compound  symmetry  theory  remark  highest Γ-point phonon frequency [cm-1]
Ti2FePtSb2  I-42d  MACE-MPA-0 (machine-learned potential)  without LO-TO splitting  254
Ti3Fe2Pd  P4/mmm  EAM (force field)  without LO-TO splitting  264
NiAgCu2  R3m  DFT-PBEsol  without LO-TO splitting  282
Zr3NbBi  C2/m  DFT-PBEsol  without LO-TO splitting  207
Mn4RhCo3  I4/mmm  DFT-PBEsol  without LO-TO splitting  308
YWN3  C2/m  SevenNet-0 (machine-learned potential)  doubtful: it relaxed to a cell whose proportions differ from the given one's by over 8%; without LO-TO splitting  786
In5GaSe3S3  Cm  rVV10  without LO-TO splitting  282
Sr2AuN  P21/m  DFT-r2SCAN  without LO-TO splitting  406
LaPd5Ag2  I4/mmm  MACE-MPA-0 (machine-learned potential)  without LO-TO splitting  152
PtAu4Ag4  I4/mmm  PET-OMat-S (machine-learned potential)  without LO-TO splitting  149
Mo4ReS8Se2  Cm  rVV10  without LO-TO splitting  405
MnCo4Ge6  I-42m  DFT-PBEsol  without LO-TO splitting  351